Simulation summary

Crystal, Symmetry, Case, Theory, Remark, Substitution energy [eV]
CuS₃Sc₂Se, P6̄m2, "substitutional As impurity at the Se site, 1 in every 4 substituted", PET-OMat-S (machine-learned potential), doubtful: it includes the strain energy of another functional's geometry, 1.59